Calculations on the initial uptake of tricarbonyl(1,3-cyclohexadiene)ruthenium after the inhibitor butylphosphonic acid (100 Pa; a full layer wherever it stays) on uncovered Ru(0001) compared with a SiOCH surrogate, methylated amorphous SiO2 carrying 2.8 Si-bound CH3 and 1.4 OH per nm² (gas-phase precursor at a pressure of 10 Pa) with transition-state theory on rev-vdW-DF2//r2SCAN+rVV10 (no better than guessing on published processes) (remark: this method missed its lab check on sticking probabilities; first steps on ideal surfaces, not a film's selectivity; one patch of a glass that a learned potential made; the slab may have a lower form; this approach missed its lab check on selectivity; uptake on Ru(0001) is rough; uptake on SiOCH may be too high) yield a log10 of the uptake rate ratio of Ru(0001) to SiOCH at 150 °C of -46.8 and a log10 of the uptake rate ratio of Ru(0001) to SiOCH at 250 °C of -38.2.